## β-Si<sub>3</sub>N<sub>4</sub>, Si<sub>N</sub>–H<sub>i</sub>, charge -1, spin 1/2, on the N site with 3 Si at a mean 1.74 Å, about C1 symmetry, nucleus: Si with 1 H at 1.57 Å and 3 Si at 2.14 to 2.22 Å, part of the defect and with the most spin
DD-PBE0 on HSE06 geometries results
remark: this charge is never the stable one; the isotropic part lacks core polarization
isotropic ²⁹Si hyperfine coupling a: -487 MHz
axial ²⁹Si hyperfine coupling b (A∥ = a + 2b): 13.4 MHz

## diamond cubic Si, F<sub>i</sub>–O<sub>i</sub>, charge 0, spin 1/2, about Cs symmetry, nucleus: Si with 4 Si at 2.31 to 2.36 Å, 2.31 Å from the atom with the most spin, mean of 2 alike
r2SCAN on HSE06 geometries results
remark: this charge is never the stable one; the isotropic part lacks core polarization
isotropic ²⁹Si hyperfine coupling a: -39.8 MHz
axial ²⁹Si hyperfine coupling b (A∥ = a + 2b): -0.31 MHz

## alpha-quartz SiO<sub>2</sub> [P3<sub>2</sub>21], B<sub>Si</sub>–P<sub>Si</sub>, charge +1, spin 1/2, about C1 symmetry, nucleus: Si with 4 O at 1.59 to 1.67 Å, 1.67 Å from the atom with the most spin
r2SCAN on HSE06 geometries results
remark: the isotropic part lacks core polarization
isotropic ²⁹Si hyperfine coupling a: 19.0 MHz
axial ²⁹Si hyperfine coupling b (A∥ = a + 2b): -0.51 MHz

## 3C-SiC [F-43m], N<sub>i</sub> center, 3C polytype, charge +2, spin 1/2, about C2v symmetry, nucleus: Si with 4 C at 1.86 to 1.89 Å, 4.38 Å from the atom with the most spin, mean of 4 alike
DD-PBE0 on HSE06 geometries results
remark: the isotropic part lacks core polarization
isotropic ²⁹Si hyperfine coupling a: -5.31 MHz
axial ²⁹Si hyperfine coupling b (A∥ = a + 2b): -1.08 MHz

## Si<sub>2</sub>N<sub>2</sub>O [Cmc2<sub>1</sub>], V<sub>O</sub>–V<sub>Si</sub>, charge -1, spin 1/2, about C1 symmetry, nucleus: Si with 3 N at 1.63 to 1.78 Å and 1 O at 1.67 Å, 4.45 Å from the atom with the most spin
PBEsol on HSE06 geometries results
remark: the isotropic part lacks core polarization
isotropic ²⁹Si hyperfine coupling a: -14.8 MHz
axial ²⁹Si hyperfine coupling b (A∥ = a + 2b): -1.82 MHz

## zinc-blende Si<sub>0.5</sub>Ge<sub>0.5</sub>, H<sub>i</sub>–O<sub>i</sub>, an ordered alloy, charge 0, spin 1/2, about Cs symmetry, nucleus: Si with 1 H at 1.52 Å, 1 O at 1.63 Å and 2 Ge at 2.35 Å, 3.13 Å from the atom with the most spin
DD-PBE0 on HSE06 geometries results
remark: this charge is never the stable one; rough, as it's sensitive to the k-mesh; the isotropic part lacks core polarization
isotropic ²⁹Si hyperfine coupling a: -16.2 MHz
axial ²⁹Si hyperfine coupling b (A∥ = a + 2b): -2.05 MHz